HSE06 run on MgZnSe2 in P-4m2, tetragonal, point defect Ba_{Zn}, alloy with ordered site occupancies (remark: this charge state isn't settled) finished: shortest Ba–Se bond length, q = +2 = 3.02 Å, off-center displacement of Ba (charge state +2) = 1.52 Å, shortest Ba–Se bond length, q = 0 = 2.99 Å, off-center displacement of Ba (charge state 0) = 0.02 Å